Calculated properties

Ge2HfN4 (Cc) by SevenNet-0 (machine-learned potential) → cell volume per atom 12 Å^3/atom
O$_{2}$PbSn, ultrathin sheet, biaxially strained in plane by +1.6% by DFT-LDA → EA 2.6 eV